Crystal & Space group & Theory & Remark & Heat of formation [eV/atom] \\
\hline
hexagonal ClK4P & P-6m2, No. 187 & PET-MAD-S 1.6 (machine-learned potential) & - & -0.92 \\
monoclinic C6HfNb3Ta2 & Cm, No. 8 & PBE & doubtful: it includes the strain energy of another functional's geometry & -0.71 \\
Sn3VS8 & Pmm2 & LDA & doubtful: it includes the strain energy of another functional's geometry & -0.38 \\
orthorhombic CGe2PbSi2 & Imm2, No. 44 & PBE & - & 0.43 \\
Ti5MoC6 & C2/m & LDA & doubtful: it includes the strain energy of another functional's geometry & -0.84 \\
Li6CdZn & R-3m & PBEsol & - & -0.12 \\
monoclinic AsSb3SeTe5 & Cm, No. 8 & rVV10 & doubtful: it includes the strain energy of another functional's geometry & 0.00 \\
trigonal Cd3MgO6Zn2 & P3m1, No. 156 & LDA & doubtful: it includes the strain energy of another functional's geometry & -1.59 \\